Calculated properties

An O atom (bonded to 3 In and 1 Ga; 3.03 Å from the defect) at interstitial H (charge -1; as H on metal; nearest metals Ga at 1.5 Å, In at 2.3 Å, In at 2.9 Å, In at 3.1 Å and In at 3.3 Å) in amorphous In-Ga-Zn oxide (In:Ga:Zn = 2:1:1) was studied in HSE06 on r2SCAN geometries (remark: such values missed their lab check; a learned potential made the glass; usually not the lowest form at this charge; includes a lasting rearrangement of the glass), where its quadrupole coupling C_Q of ¹⁷O equals 4.25 MHz.
Within HSE06 on r2SCAN geometries, an O atom (bonded to 1 Ga and 3 Zn; 2.94 Å from the defect) at an O vacancy holding two H (charge +2; as one H on metal and a hydroxyl; the missing O was bonded to 2 Ga and 1 Zn; nearest metals Ga at 1.8 Å, Zn at 1.9 Å, Ga at 2.0 Å, Ga at 3.2 Å and Ga at 3.4 Å) in In-Ga-Zn oxide (amorphous, 1:1:4 metal atomic ratio) (remark: such values missed their lab check; a learned potential made the glass) is found to have a quadrupole coupling C_Q of ¹⁷O of -3.30 MHz.
Within LAK on r2SCAN geometries, an O atom (bonded to 4 In; 3.38 Å from the defect) at interstitial H (charge +1; as a hydroxyl; nearest metals In at 2.6 Å, Zn at 2.6 Å, In at 2.7 Å, In at 2.9 Å and In at 3.0 Å) in amorphous In-Zn oxide (In:Zn = 1:1) (remark: such values missed their lab check; a learned potential made the glass; includes a lasting rearrangement of the glass) is found to have a quadrupole coupling C_Q of ¹⁷O of -2.69 MHz.
An O atom (bonded to 1 In and 2 Ga; 3.71 Å from the defect) at an O vacancy (charge 0; the missing O was bonded to 1 In and 2 Ga; nearest metals Ga at 1.4 Å, Ga at 2.0 Å, In at 2.1 Å, Ga at 3.4 Å and Ga at 3.4 Å) in a-InGaO (In:Ga = 1:2) was studied in r²SCAN (remark: such values missed their lab check; a learned potential made the glass), where its quadrupole coupling C_Q of ¹⁷O equals -4.67 MHz and its field-gradient asymmetry η equals 0.40.
Within LAK on r2SCAN geometries, an O atom (bonded to 3 Ga at 1.87 to 1.97 Å) (the highest in coupling of 3 such) in amorphous Ga2O3 (defect-free, quenched sample 2) (remark: such values missed their lab check; a learned potential made the glass) is found to have a quadrupole coupling C_Q of ¹⁷O of 5.74 MHz.
An O atom (bonded to 3 Ga; 2.95 Å from the defect) at interstitial H (charge -1; as H on metal; nearest metals Ga at 1.7 Å, In at 2.0 Å, Ga at 3.1 Å, Ga at 3.2 Å and Ga at 3.2 Å) in a-InGaO (In:Ga = 1:5) was studied in LAK on r2SCAN geometries (remark: such values missed their lab check; a learned potential made the glass; usually not the lowest form at this charge; includes a lasting rearrangement of the glass), where its quadrupole coupling C_Q of ¹⁷O equals 4.46 MHz.
Within HSE06 on r2SCAN geometries, an O atom (bonded to 2 In, 1 Ga and 1 Zn; 3.61 Å from the defect) at interstitial H (charge -1; as a hydroxyl; nearest metals Zn at 2.3 Å, Zn at 2.6 Å, Zn at 2.6 Å, In at 2.7 Å and Ga at 3.0 Å) in In-Ga-Zn oxide (amorphous, 5:1:3 metal atomic ratio) (remark: such values missed their lab check; a learned potential made the glass; it may ionize in a larger cell; metals trap two of the electrons, and in HSE06 such forms are almost never as stable as charge +1) is found to have a quadrupole coupling C_Q of ¹⁷O of 2.38 MHz.
An O atom (bonded to 1 In, 1 Ga and 1 Zn; to 1 In, 2 Ga and 1 Zn without the defect; 3.74 Å from the defect) at interstitial H (charge -1; as a hydroxyl; nearest metals Zn at 2.4 Å, Ga at 2.5 Å, Ga at 2.7 Å, Zn at 2.9 Å and Zn at 2.9 Å) in amorphous form of InGaZnO4 was studied in HSE06 on r2SCAN geometries (remark: such values missed their lab check; a learned potential made the glass; it may ionize in a larger cell; metals trap two of the electrons, and in HSE06 such forms are almost never as stable as charge +1; the sign means little, as η is near 1), where its quadrupole coupling C_Q of ¹⁷O equals -3.47 MHz.
An O atom (bonded to 3 In and 1 Ga; 2.71 Å from the defect) at interstitial H (charge -1; as a hydroxyl; nearest metals In at 2.4 Å, In at 2.5 Å, Ga at 2.8 Å, In at 2.9 Å and In at 3.0 Å) in a-InGaO (In:Ga = 1:1) was studied in LAK on r2SCAN geometries (remark: such values missed their lab check; a learned potential made the glass; it may ionize in a larger cell; metals trap two of the electrons, and in HSE06 such forms are almost never as stable as charge +1; includes a lasting rearrangement of the glass; the sign means little, as η is near 1), where its quadrupole coupling C_Q of ¹⁷O equals 2.89 MHz.
Within LAK on r2SCAN geometries, an O atom (bonded to 1 In and 3 Zn; 3.37 Å from the defect) at an O vacancy (charge +2; the missing O was bonded to 1 In and 2 Ga; nearest metals Ga at 2.6 Å, In at 2.7 Å, Ga at 2.8 Å, Zn at 3.3 Å and Ga at 3.3 Å) in amorphous In-Ga-Zn oxide (In:Ga:Zn = 2:1:2) (remark: such values missed their lab check; a learned potential made the glass) is found to have a quadrupole coupling C_Q of ¹⁷O of -3.62 MHz.
An O atom (bonded to 2 Ga and 1 Zn; 2.80 Å from the defect) at an O vacancy holding one H (charge -1; as H on metal; the missing O was bonded to 1 In and 2 Ga; nearest metals Ga at 2.0 Å, In at 2.1 Å, Ga at 2.2 Å, Ga at 2.6 Å and Ga at 3.4 Å) in In-Ga-Zn oxide (amorphous, 2:3:1 metal atomic ratio) was studied in HSE06 on r2SCAN geometries (remark: such values missed their lab check; a learned potential made the glass; it may ionize in a larger cell; metals trap two of the electrons, and in HSE06 such forms are almost never as stable as charge +1), where its quadrupole coupling C_Q of ¹⁷O equals 5.52 MHz.
Within r²SCAN, an O atom (bonded to 3 In and 1 Zn; 2.97 Å from the defect) at an O vacancy holding one H (charge +1; as H on metal; the missing O was bonded to 2 In and 1 Ga; nearest metals Ga at 1.7 Å, In at 2.2 Å, In at 2.3 Å, Zn at 2.7 Å and Zn at 3.5 Å) in In-Ga-Zn oxide (amorphous, 4:2:3 metal atomic ratio) (remark: such values missed their lab check; a learned potential made the glass) is found to have a quadrupole coupling C_Q of ¹⁷O of -2.51 MHz and a field-gradient asymmetry η of 0.81.
Within r²SCAN, an O atom (bonded to 3 In and 1 Ga; 3.06 Å from the defect) at an O vacancy (charge 0; the missing O was bonded to 2 In and 1 Ga; nearest metals Ga at 1.8 Å, In at 2.1 Å, In at 2.6 Å, In at 3.1 Å and In at 3.2 Å) in In-Ga-Zn oxide (amorphous, 10:1:1 metal atomic ratio) (remark: such values missed their lab check; a learned potential made the glass; it may ionize in a larger cell) is found to have a quadrupole coupling C_Q of ¹⁷O of 3.43 MHz and a field-gradient asymmetry η of 0.47.
An O atom (bonded to 1 In, 1 Ga and 2 Zn; 2.80 Å from the defect) at an O vacancy holding one H (charge -1; as H on metal; the missing O was bonded to 1 In, 1 Ga and 1 Zn; nearest metals In at 2.0 Å, Zn at 2.1 Å, Ga at 2.6 Å, Ga at 3.2 Å and Zn at 3.5 Å) in In-Ga-Zn oxide (amorphous, 1:2:1 metal atomic ratio) was studied in r²SCAN (remark: such values missed their lab check; a learned potential made the glass; metals trap two of the electrons, and in HSE06 such forms are almost never as stable as charge +1; includes a lasting rearrangement of the glass), where its quadrupole coupling C_Q of ¹⁷O equals 3.41 MHz and its field-gradient asymmetry η equals 0.57.
An O atom (bonded to 1 Ga and 3 Zn; 3.38 Å from the defect) at an O vacancy (charge 0; the missing O was bonded to 1 In, 1 Ga and 2 Zn; nearest metals Ga at 1.4 Å, Zn at 1.4 Å, In at 2.5 Å, Zn at 2.7 Å and Zn at 3.4 Å) in In-Ga-Zn oxide (amorphous, 1:3:2 metal atomic ratio) was studied in HSE06 on r2SCAN geometries (remark: such values missed their lab check; a learned potential made the glass), where its quadrupole coupling C_Q of ¹⁷O equals 3.33 MHz.
An O atom (bonded to 4 Zn; 2.55 Å from the defect) at an O vacancy (charge 0; the missing O was bonded to 1 In and 3 Zn; nearest metals Zn at 1.6 Å, Zn at 1.8 Å, In at 1.9 Å, Zn at 3.1 Å and Zn at 3.2 Å) in a-InZnO (In:Zn = 1:3) was studied in HSE06 on r2SCAN geometries (remark: such values missed their lab check; a learned potential made the glass; it may ionize in a larger cell), where its quadrupole coupling C_Q of ¹⁷O equals 3.37 MHz.